| compound | case | functional | remark | result |
|---|---|---|---|---|
| isolated slab with 5 metal-atom layers built from bulk P21/c ZrO₂ in the (-111) orientation | HCl uptake: 3 per 44 Å² per face | r2SCAN+rVV10 | not checked against measurements | surface energy per unit area (mean of both faces, relative to the crystal and free HCl at 0 K) -0.27 J m-2; ΔE vs. bulk m-phase (P21/c) and free HCl at 0 K -74.5 meV per cation; average adsorption energy E_ads per HCl molecule, referenced to the clean slab (negative if favourable) -1.506 eV |
| isolated slab with 5 metal-atom layers built from bulk P21/c Hf₀.₅Zr₀.₅O₂ in the (-111) orientation | layered Hf/Zr ordering, 5 adsorbed H₂O per face, 44 Å² surface cell | LDA on r2SCAN+rVV10 geometries | the same calculation in r2SCAN+rVV10 missed its lab check | surface energy per unit area (mean of both faces, relative to the crystal and free H2O at 0 K) -1.25 J m-2; average adsorption energy E_ads per H₂O molecule, referenced to the clean slab (negative if favourable) -1.424 eV |
| self-supporting (101)-cut sheet of tetragonal anatase (I41/amd) TiO₂ made up of 3 layers of cations | clean surface | r2SCAN+rVV10 | not checked against measurements | surface energy per unit area (mean of both faces) 0.82 J m-2; absolute vacuum-level difference between the two surfaces 0.00 eV |
| unsupported 5-cation-layer HfO₂ (101) slab cleaved from the tetragonal P42/nmc phase | each surface loses 1 O per 45 Å² cell and gains 2 F per O lost, hkl referred to a 3.6 × 3.6 × 5.2 Å cell | r2SCAN+rVV10 | not checked against measurements; it may have no barrier to the lower form; only metastable | surface energy per unit area (mean of both faces, relative to the crystal and free HF and H2O at 0 K) 0.60 J m-2; E − E_ref (ref.: bulk monoclinic P21/c with isolated HF and H₂O at 0 K) 296.5 meV per cation; formation energy of the F-substituted slab from the clean slab and HF with loss of H₂O, per O replaced by 2 F (negative if favourable) -2.657 eV; E − E_min (E_min: lowest energy found for this film) 14 meV per cation; absolute vacuum-level difference between the two surfaces 0.00 eV; ionisation energy change ΔIE from the bare film (bulk band-edge reference, two-face average) 0.76 eV |